DFT results

[r2SCAN] amorphous phase of In-Ga-Zn-O with 1:2:1 cation stoichiometry, O atom (bonded to 1 In, 1 Ga and 1 Zn; 2.41 Å from the defect) at an O vacancy with two H 2.2 and 4.7 Å away (charge +2; as one H on metal and a hydroxyl; the missing O was bonded to 2 In, 1 Ga and 1 Zn; the metals nearest to the vacant site are Zn at 2.0 Å, Ga at 2.1 Å, In at 2.5 Å, In at 2.9 Å and Ga at 3.2 Å) (remark: not checked against measurements; a learned potential made the glass; without the cell's charged background, about 0.2 eV higher per unit of positive charge; with the core hole its sign may differ): O 1s XPS binding energy shift (initial-state approximation) referenced to the mean of all O sites in the defect-free film = -0.37 eV, change in the atom's initial-state O 1s binding energy on introducing the defect = 0.05 eV
[r2SCAN] amorphous In-Ga-O with In:Ga = 1:5, O atom (bonded to 3 Ga; 2.77 Å from the defect) at an O vacancy holding one H (charge -1; as H on metal; the missing O was bonded to 1 In and 2 Ga; nearest metals Ga at 1.7 Å, In at 1.9 Å, Ga at 2.1 Å, Ga at 3.1 Å and Ga at 3.6 Å) (remark: not checked against measurements; a learned potential made the glass; metals trap two of the electrons, and in HSE06 such forms are almost never as stable as charge +1; without the cell's charged background, about 0.2 eV higher per unit of positive charge; with the core hole its sign may differ): O 1s XPS binding energy shift (initial-state approximation) referenced to the mean of all O sites in the defect-free film = 0.13 eV, change in the atom's initial-state O 1s binding energy on introducing the defect = -0.33 eV
[r2SCAN] amorphous phase of In-Ga-Zn-O with 4:1:1 cation stoichiometry, O atom (bonded to 1 In, 1 Ga and 1 Zn; 2.60 Å from the defect) at interstitial H (charge -1; as H on metal; nearest metals In at 1.8 Å, Zn at 2.0 Å, In at 2.6 Å, Ga at 3.0 Å and Ga at 3.2 Å) (remark: not checked against measurements; a learned potential made the glass; usually not the lowest form at this charge; without the cell's charged background, about 0.2 eV higher per unit of positive charge; with the core hole its sign may differ): O 1s XPS binding energy shift (initial-state approximation) referenced to the mean of all O sites in the defect-free film = 0.04 eV, change in the atom's initial-state O 1s binding energy on introducing the defect = -0.06 eV
[r2SCAN] amorphous Ga2O3, O atom (bonded to 3 Ga; 2.84 Å from the defect) at interstitial H (charge -1; as H on metal; nearest metals Ga at 1.7 Å, Ga at 1.8 Å, Ga at 2.6 Å, Ga at 2.9 Å and Ga at 3.2 Å) (remark: not checked against measurements; a learned potential made the glass; usually not the lowest form at this charge; without the cell's charged background, about 0.2 eV higher per unit of positive charge; with the core hole its sign may differ): O 1s XPS binding energy shift (initial-state approximation) referenced to the mean of all O sites in the defect-free film = -0.20 eV, change in the atom's initial-state O 1s binding energy on introducing the defect = -0.57 eV
[r2SCAN] low-density non-crystalline InGaZnO4 (mass density 4.75 g/cm³), O atom (bonded to 2 In and 1 Zn; 3.56 Å from the defect) at an O vacancy (charge +2; the missing O was bonded to 2 In and 1 Ga; nearest metals Ga at 2.1 Å, In at 2.3 Å, In at 3.2 Å, In at 3.2 Å and Zn at 4.0 Å) (remark: not checked against measurements; a learned potential made the glass; includes a lasting rearrangement of the glass; without the cell's charged background, about 0.2 eV higher per unit of positive charge; with the core hole its sign may differ): O 1s XPS binding energy shift (initial-state approximation) referenced to the mean of all O sites in the defect-free film = -0.22 eV, change in the atom's initial-state O 1s binding energy on introducing the defect = 0.04 eV
[r2SCAN] amorphous phase of In-Ga-Zn-O with 1:3:6 cation stoichiometry, O atom (bonded to 2 In and 2 Zn; 2.84 Å from the defect) at an O vacancy (charge 0; the missing O was bonded to 3 In and 1 Zn; nearest metals In at 2.0 Å, Zn at 2.4 Å, In at 2.5 Å, In at 2.5 Å and In at 3.0 Å) (remark: not checked against measurements; a learned potential made the glass; it may ionize in a larger cell; with the core hole its sign may differ): O 1s XPS binding energy shift (initial-state approximation) referenced to the mean of all O sites in the defect-free film = -0.32 eV, change in the atom's initial-state O 1s binding energy on introducing the defect = 0.21 eV
[r2SCAN] amorphous phase of In-Ga-Zn-O with 10:1:1 cation stoichiometry, O atom (bonded to 1 In, 1 Ga and 1 Zn; to 2 In, 1 Ga and 1 Zn without the defect; 2.86 Å from the defect) at interstitial H (charge -1; as a hydroxyl; nearest metals Ga at 2.7 Å, Zn at 2.7 Å, In at 2.8 Å, In at 3.0 Å and In at 3.2 Å) (remark: not checked against measurements; a learned potential made the glass; it may ionize in a larger cell; metals trap two of the electrons, and in HSE06 such forms are almost never as stable as charge +1; includes a lasting rearrangement of the glass; without the cell's charged background, about 0.2 eV higher per unit of positive charge; with the core hole its sign may differ): O 1s XPS binding energy shift (initial-state approximation) referenced to the mean of all O sites in the defect-free film = -0.43 eV, change in the atom's initial-state O 1s binding energy on introducing the defect = -0.88 eV
[r2SCAN] non-crystalline In2O3, O atom (bonded to 4 In; 3.48 Å from the defect) at interstitial H (charge -1; as a hydroxyl; nearest metals In at 2.5 Å, In at 2.7 Å, In at 2.9 Å, In at 2.9 Å and In at 3.1 Å) (remark: not checked against measurements; a learned potential made the glass; the structure isn't a minimum in HSE06; it may ionize in a larger cell; metals trap two of the electrons, and in HSE06 such forms are almost never as stable as charge +1; without the cell's charged background, about 0.2 eV higher per unit of positive charge; with the core hole its sign may differ): O 1s XPS binding energy shift (initial-state approximation) referenced to the mean of all O sites in the defect-free film = -0.60 eV, change in the atom's initial-state O 1s binding energy on introducing the defect = -0.50 eV
[r2SCAN] amorphous Ga-Zn-O with Ga:Zn = 1:1, O atom (bonded to 2 Ga and 2 Zn; 3.10 Å from the defect) at an O vacancy (charge +2; the missing O was bonded to 1 Ga and 2 Zn; nearest metals Zn at 1.9 Å, Ga at 2.4 Å, Zn at 2.4 Å, Ga at 2.7 Å and Zn at 2.8 Å) (remark: not checked against measurements; a learned potential made the glass; without the cell's charged background, about 0.2 eV higher per unit of positive charge; with the core hole its sign may differ): O 1s XPS binding energy shift (initial-state approximation) referenced to the mean of all O sites in the defect-free film = 0.14 eV, change in the atom's initial-state O 1s binding energy on introducing the defect = -0.58 eV
[r2SCAN] amorphous Ga-Zn-O with Ga:Zn = 1:5, O atom (bonded to 1 Ga and 2 Zn; 3.06 Å from the defect) at an O vacancy with one H 2.4 Å away (charge -1; as H on metal; the missing O was bonded to 4 Zn; the metals nearest to the vacant site are Zn at 1.6 Å, Zn at 1.6 Å, Zn at 1.8 Å, Zn at 2.3 Å and Zn at 3.2 Å) (remark: not checked against measurements; a learned potential made the glass; the structure isn't a minimum in HSE06; it may ionize in a larger cell; metals trap two of the electrons, and in HSE06 such forms are almost never as stable as charge +1; without the cell's charged background, about 0.2 eV higher per unit of positive charge; with the core hole its sign may differ): O 1s XPS binding energy shift (initial-state approximation) referenced to the mean of all O sites in the defect-free film = -0.33 eV, change in the atom's initial-state O 1s binding energy on introducing the defect = 0.02 eV
[r2SCAN] amorphous In-Ga-O with In:Ga = 1:1, O atom (bonded to 1 In and 2 Ga; 3.51 Å from the defect) at an O vacancy with one H 3.3 Å away (charge -1; as H on metal; the missing O was bonded to 1 In and 2 Ga; the metals nearest to the vacant site are In at 1.5 Å, Ga at 1.7 Å, Ga at 2.7 Å, Ga at 3.5 Å and In at 3.7 Å) (remark: not checked against measurements; a learned potential made the glass; metals trap two of the electrons, and in HSE06 such forms are almost never as stable as charge +1; without the cell's charged background, about 0.2 eV higher per unit of positive charge; with the core hole its sign may differ): O 1s XPS binding energy shift (initial-state approximation) referenced to the mean of all O sites in the defect-free film = -0.33 eV, change in the atom's initial-state O 1s binding energy on introducing the defect = -0.20 eV
[r2SCAN] amorphous In-Zn-O with In:Zn = 1:2, O atom (neighbours Zn at 2.02 Å (which has 4 O), In at 2.12 Å (5 O), Zn at 2.16 Å (5 O), In at 2.19 Å (4 O); 2.85 Å from the defect) at an O vacancy (charge 0; the missing O was bonded to 2 In and 1 Zn; nearest metals Zn at 1.6 Å, In at 1.7 Å, In at 1.8 Å, In at 3.3 Å and Zn at 3.6 Å) (remark: not checked against measurements; a learned potential made the glass; with the core hole its sign may differ): O 1s XPS binding energy shift (initial-state approximation) referenced to the mean of all O sites in the defect-free film = 0.46 eV, change in the atom's initial-state O 1s binding energy on introducing the defect = 0.28 eV
[r2SCAN] amorphous phase of In-Ga-Zn-O with 2:3:1 cation stoichiometry, O atom (bonded to 1 In, 2 Ga and 1 Zn; 2.72 Å from the defect) at an O vacancy (charge 0; the missing O was bonded to 3 In; nearest metals In at 1.8 Å, In at 2.0 Å, In at 2.5 Å, Zn at 3.4 Å and Ga at 3.5 Å) (remark: not checked against measurements; a learned potential made the glass; with the core hole its sign may differ): O 1s XPS binding energy shift (initial-state approximation) referenced to the mean of all O sites in the defect-free film = 0.48 eV, change in the atom's initial-state O 1s binding energy on introducing the defect = 0.18 eV
[r2SCAN] amorphous phase of In-Ga-Zn-O with 1:4:1 cation stoichiometry, O atom (bonded to 2 In and 1 Ga; 2.52 Å from the defect) at an O vacancy (charge +2; the missing O was bonded to 1 In and 2 Ga; nearest metals In at 1.8 Å, Ga at 2.2 Å, Ga at 2.5 Å, In at 3.2 Å and Ga at 3.5 Å) (remark: not checked against measurements; a learned potential made the glass; includes a lasting rearrangement of the glass; without the cell's charged background, about 0.2 eV higher per unit of positive charge; with the core hole its sign may differ): O 1s XPS binding energy shift (initial-state approximation) referenced to the mean of all O sites in the defect-free film = -0.07 eV, change in the atom's initial-state O 1s binding energy on introducing the defect = 0.23 eV
[r2SCAN] amorphous Ga-Zn-O with Ga:Zn = 2:1, O atom (bonded to 2 Ga and 2 Zn; 2.41 Å from the defect) at an O vacancy holding two H (charge 0; as two H on metals; the missing O was bonded to 2 Ga and 2 Zn; nearest metals Ga at 2.2 Å, Ga at 2.4 Å, Zn at 2.5 Å, Zn at 2.6 Å and Ga at 3.6 Å) (remark: not checked against measurements; a learned potential made the glass; with the core hole its sign may differ): O 1s XPS binding energy shift (initial-state approximation) referenced to the mean of all O sites in the defect-free film = -0.31 eV, change in the atom's initial-state O 1s binding energy on introducing the defect = 0.27 eV
[r2SCAN] amorphous Ga-Zn-O with Ga:Zn = 5:1, O atom (of a hydroxyl; neighbours Ga at 1.86 Å (which has 4 O), Ga at 2.04 Å (5 O); H at 1.007 Å; 1.01 Å from the defect) at interstitial H (charge +1; as a hydroxyl; nearest metals Ga at 2.3 Å, Ga at 2.5 Å, Zn at 2.6 Å, Ga at 2.6 Å and Zn at 3.1 Å) (remark: not checked against measurements; a learned potential made the glass; without the cell's charged background, about 0.2 eV higher per unit of positive charge; with the core hole its sign may differ): O 1s XPS binding energy shift (initial-state approximation) referenced to the mean of all O sites in the defect-free film = 0.52 eV, change in the atom's initial-state O 1s binding energy on introducing the defect = 0.90 eV
[r2SCAN] amorphous phase of In-Ga-Zn-O with 2:1:1 cation stoichiometry, O atom (bonded to 3 In and 1 Ga; 3.01 Å from the defect) at interstitial H (charge +1; as a hydroxyl; nearest metals In at 2.5 Å, In at 2.5 Å, Ga at 2.5 Å, Ga at 2.5 Å and In at 2.9 Å) (remark: not checked against measurements; a learned potential made the glass; without the cell's charged background, about 0.2 eV higher per unit of positive charge; with the core hole its sign may differ): O 1s XPS binding energy shift (initial-state approximation) referenced to the mean of all O sites in the defect-free film = 0.42 eV, change in the atom's initial-state O 1s binding energy on introducing the defect = 0.27 eV
[r2SCAN] amorphous phase of In-Ga-Zn-O with 3:1:1 cation stoichiometry, O atom (bonded to 2 In and 2 Zn; to 3 In and 1 Zn without the defect; 3.79 Å from the defect) at an O vacancy (charge +2; the missing O was bonded to 3 In; nearest metals In at 2.4 Å, In at 2.5 Å, In at 3.0 Å, Zn at 3.1 Å and In at 3.2 Å) (remark: not checked against measurements; a learned potential made the glass; without the cell's charged background, about 0.2 eV higher per unit of positive charge; with the core hole its sign may differ): O 1s XPS binding energy shift (initial-state approximation) referenced to the mean of all O sites in the defect-free film = -0.14 eV, change in the atom's initial-state O 1s binding energy on introducing the defect = -0.29 eV
[r2SCAN] amorphous phase of In-Ga-Zn-O with 2:1:2 cation stoichiometry, O atom (bonded to 2 In and 1 Zn; 2.99 Å from the defect) at an O vacancy holding two H (charge 0; as two H on metals; the missing O was bonded to 1 In, 1 Ga and 1 Zn; nearest metals Ga at 1.7 Å, Zn at 2.1 Å, In at 2.2 Å, Zn at 3.4 Å and Ga at 3.5 Å) (remark: not checked against measurements; a learned potential made the glass; with the core hole its sign may differ): O 1s XPS binding energy shift (initial-state approximation) referenced to the mean of all O sites in the defect-free film = -0.20 eV, change in the atom's initial-state O 1s binding energy on introducing the defect = -0.01 eV
[r2SCAN] amorphous In-Ga-Zn oxide (In:Ga:Zn = 2:1:3), O atom (bonded to 2 In, 1 Ga and 1 Zn; 2.71 Å from the defect) at an O vacancy holding one H (charge -1; as H on metal; the missing O was bonded to 2 In and 2 Zn; nearest metals Zn at 1.8 Å, Zn at 1.9 Å, In at 2.4 Å, In at 3.1 Å and Zn at 3.5 Å) (remark: not checked against measurements; a learned potential made the glass; the structure isn't a minimum in HSE06; it may ionize in a larger cell; metals trap two of the electrons, and in HSE06 such forms are almost never as stable as charge +1; without the cell's charged background, about 0.2 eV higher per unit of positive charge; with the core hole its sign may differ): O 1s XPS binding energy shift (initial-state approximation) referenced to the mean of all O sites in the defect-free film = 0.27 eV, change in the atom's initial-state O 1s binding energy on introducing the defect = 0.28 eV
[r2SCAN] amorphous In-Ga oxide (In:Ga = 3:1), O atom (bonded to 4 In; 3.46 Å from the defect) at an O vacancy holding one H (charge +1; as H on metal; the missing O was bonded to 4 In; nearest metals In at 1.9 Å, In at 2.3 Å, In at 2.6 Å, In at 2.8 Å and In at 3.3 Å) (remark: not checked against measurements; a learned potential made the glass; without the cell's charged background, about 0.2 eV higher per unit of positive charge; with the core hole its sign may differ): O 1s XPS binding energy shift (initial-state approximation) referenced to the mean of all O sites in the defect-free film = 0.26 eV, change in the atom's initial-state O 1s binding energy on introducing the defect = 0.04 eV
[r2SCAN] amorphous phase of In-Ga-Zn-O with 3:2:1 cation stoichiometry, O atom (bonded to 2 In and 1 Ga; 3.54 Å from the defect) at interstitial H (charge +1; as a hydroxyl; nearest metals Ga at 2.5 Å, In at 2.6 Å, In at 2.8 Å, In at 3.1 Å and In at 3.3 Å) (remark: not checked against measurements; a learned potential made the glass; without the cell's charged background, about 0.2 eV higher per unit of positive charge; with the core hole its sign may differ): O 1s XPS binding energy shift (initial-state approximation) referenced to the mean of all O sites in the defect-free film = 0.00 eV, change in the atom's initial-state O 1s binding energy on introducing the defect = 0.08 eV
[r2SCAN] amorphous In-Zn-O with In:Zn = 1:1, O atom (bonded to 2 In and 2 Zn; 3.34 Å from the defect) at an O vacancy (charge +2; the missing O was bonded to 3 In and 1 Zn; nearest metals Zn at 1.8 Å, In at 2.5 Å, In at 2.7 Å, In at 2.7 Å and Zn at 3.0 Å) (remark: not checked against measurements; a learned potential made the glass; includes a lasting rearrangement of the glass; without the cell's charged background, about 0.2 eV higher per unit of positive charge; with the core hole its sign may differ): O 1s XPS binding energy shift (initial-state approximation) referenced to the mean of all O sites in the defect-free film = -0.24 eV, change in the atom's initial-state O 1s binding energy on introducing the defect = -0.43 eV
[r2SCAN] amorphous Ga-Zn-O with Ga:Zn = 1:2, O atom (bonded to 1 Ga and 3 Zn; 3.75 Å from the defect) at an O vacancy (charge 0; the missing O was bonded to 1 Ga and 2 Zn; nearest metals Ga at 1.5 Å, Zn at 1.5 Å, Zn at 2.1 Å, Ga at 3.2 Å and Zn at 3.4 Å) (remark: not checked against measurements; a learned potential made the glass; with the core hole its sign may differ): O 1s XPS binding energy shift (initial-state approximation) referenced to the mean of all O sites in the defect-free film = -0.01 eV, change in the atom's initial-state O 1s binding energy on introducing the defect = -0.01 eV
[r2SCAN] amorphous In-Ga-O with In:Ga = 2:1, O atom (neighbours In at 2.09 Å (which has 5 O), In at 2.10 Å (5 O), In at 2.23 Å (6 O); 2.7 Å from the defect) at an O vacancy holding one H (charge +1; as H on metal; the missing O was bonded to 2 In and 1 Ga; nearest metals Ga at 2.0 Å, In at 2.1 Å, In at 2.2 Å, In at 3.4 Å and In at 3.6 Å) (remark: not checked against measurements; a learned potential made the glass; includes a lasting rearrangement of the glass; without the cell's charged background, about 0.2 eV higher per unit of positive charge; with the core hole its sign may differ): O 1s XPS binding energy shift (initial-state approximation) referenced to the mean of all O sites in the defect-free film = -0.10 eV, change in the atom's initial-state O 1s binding energy on introducing the defect = -0.69 eV
[r2SCAN] amorphous In-Ga oxide (In:Ga = 1:2), O atom (bonded to 3 Ga; 3.33 Å from the defect) at interstitial H (charge +1; as a hydroxyl; nearest metals Ga at 2.3 Å, Ga at 2.7 Å, In at 2.7 Å, Ga at 2.8 Å and Ga at 2.9 Å) (remark: not checked against measurements; a learned potential made the glass; includes a lasting rearrangement of the glass; without the cell's charged background, about 0.2 eV higher per unit of positive charge; with the core hole its sign may differ): O 1s XPS binding energy shift (initial-state approximation) referenced to the mean of all O sites in the defect-free film = -0.36 eV, change in the atom's initial-state O 1s binding energy on introducing the defect = -0.14 eV
[r2SCAN] amorphous phase of In-Ga-Zn-O with 3:1:2 cation stoichiometry, O atom (bonded to 1 In, 1 Ga and 1 Zn; 2.51 Å from the defect) at interstitial H (charge +1; as a hydroxyl; nearest metals Zn at 2.4 Å, Zn at 2.5 Å, Zn at 2.7 Å, Zn at 2.8 Å and Ga at 3.1 Å) (remark: not checked against measurements; a learned potential made the glass; without the cell's charged background, about 0.2 eV higher per unit of positive charge; with the core hole its sign may differ): O 1s XPS binding energy shift (initial-state approximation) referenced to the mean of all O sites in the defect-free film = 0.15 eV, change in the atom's initial-state O 1s binding energy on introducing the defect = 0.01 eV
[r2SCAN] amorphous phase of In-Ga-Zn-O with 1:3:2 cation stoichiometry, O atom (bonded to 2 Ga and 2 Zn; 3.13 Å from the defect) at interstitial H (charge -1; as a hydroxyl; nearest metals Zn at 2.4 Å, Ga at 2.4 Å, In at 2.7 Å, Zn at 2.8 Å and Zn at 2.8 Å) (remark: not checked against measurements; a learned potential made the glass; metals trap two of the electrons, and in HSE06 such forms are almost never as stable as charge +1; without the cell's charged background, about 0.2 eV higher per unit of positive charge; with the core hole its sign may differ): O 1s XPS binding energy shift (initial-state approximation) referenced to the mean of all O sites in the defect-free film = 0.44 eV, change in the atom's initial-state O 1s binding energy on introducing the defect = -0.06 eV
[r2SCAN] amorphous phase of In-Ga-Zn-O with 5:1:6 cation stoichiometry, O atom (bonded to 4 In; to 3 In and 1 Zn without the defect; 2.38 Å from the defect) at an O vacancy holding one H (charge -1; as H on metal; the missing O was bonded to 3 In and 1 Zn; nearest metals Zn at 1.7 Å, In at 1.9 Å, In at 2.7 Å, Zn at 3.1 Å and In at 3.2 Å) (remark: not checked against measurements; a learned potential made the glass; metals trap two of the electrons, and in HSE06 such forms are almost never as stable as charge +1; without the cell's charged background, about 0.2 eV higher per unit of positive charge; with the core hole its sign may differ): O 1s XPS binding energy shift (initial-state approximation) referenced to the mean of all O sites in the defect-free film = 0.32 eV, change in the atom's initial-state O 1s binding energy on introducing the defect = 0.08 eV
[r2SCAN] amorphous In-Zn-O with In:Zn = 2:1, O atom (bonded to 3 In and 1 Zn; 3.23 Å from the defect) at an O vacancy (charge +2; the missing O was bonded to 2 In and 1 Zn; nearest metals In at 2.4 Å, Zn at 2.6 Å, In at 2.8 Å, In at 3.0 Å and In at 3.1 Å) (remark: not checked against measurements; a learned potential made the glass; without the cell's charged background, about 0.2 eV higher per unit of positive charge; with the core hole its sign may differ): O 1s XPS binding energy shift (initial-state approximation) referenced to the mean of all O sites in the defect-free film = 0.09 eV, change in the atom's initial-state O 1s binding energy on introducing the defect = 0.12 eV
[r2SCAN] amorphous phase of In-Ga-Zn-O with 5:1:3 cation stoichiometry, O atom (bonded to 2 In and 2 Zn; 3.09 Å from the defect) at an O vacancy holding one H (charge +1; as H on metal; the missing O was bonded to 1 In, 1 Ga and 1 Zn; nearest metals Ga at 1.7 Å, Zn at 1.8 Å, In at 2.3 Å, Zn at 3.4 Å and In at 3.5 Å) (remark: not checked against measurements; a learned potential made the glass; without the cell's charged background, about 0.2 eV higher per unit of positive charge; with the core hole its sign may differ): O 1s XPS binding energy shift (initial-state approximation) referenced to the mean of all O sites in the defect-free film = 0.29 eV, change in the atom's initial-state O 1s binding energy on introducing the defect = 0.07 eV